DFT results

When monoclinic In3Ga2AlN6 (Cm) (uniaxial [001] strain of +1%) is calculated with DFT-LDA, the average electron effective mass is 0.08 m_0.

When monoclinic MgCdPb2O4 (Pm) (applied [001]–[010] shear of +5.4%) is calculated with DFT (PBE), the average electron effective mass is 0.60 m_0.

We ran rev-vdW-DF2 on h-BN (P63/mmc) and found that its average electron effective mass is 0.52 m_0.

We ran DFT (PBEsol) on monoclinic ScGa3O6 (Cm) (under biaxial strain of +1% in the (001) plane) and found that its average electron effective mass is 0.28 m_0.

We ran DFT-LDA on monoclinic GaAl3AsSb3 (Cm) (under biaxial strain of -1% in the (100) plane) and found that its average electron effective mass is 0.07 m_0.

We ran DFT (PBE) on rhombohedral SiGe (R3m) (under biaxial strain of +1% in the (11-20) plane) (remark: doubtful) and found that its average electron effective mass is 0.28 m_0.

When cubic calcium titanium oxide is calculated with DFT-LDA, the average electron effective mass is 0.53 m_0.

We ran DFT (PBE) on rhombohedral Li2TaNbO6 (R3) (applied [0001]–[1-100] shear of +3.6%) (remark: doubtful) and found that its average electron effective mass is 3.11 m_0.